Computed values

[r²SCAN] monoclinic ordered NiGe₀.₂₅Si₀.₇₅ (Pm, No. 6), [001], [100] shear strain component = +2.25%: calculated band gap = 0.00 eV
[PBEsol] Mg2Zn2S3Se (P3m1): formation energy = -1.03 eV/atom
[SCAN] tetragonal CrHf₅N₆ (P4/mmm, No. 123), constrained to the Hf₅TiN₆ lattice: calculated band gap = 0.00 eV
[PBE] hexagonal AsLi₃ (P6/mmm, No. 191): density = 1.834 g/cm³, mean distance to the nearest neighbour = 2.531 Å, lattice constant a = 4.516 Å, lattice constant c = 4.909 Å, mean distance from the As site to its 8 nearest neighbours = 2.569 Å [experiment: AsLi3 (hexagonal, P63/mmc): density = 2.42 g/cm³ (calculated from crystal structure)]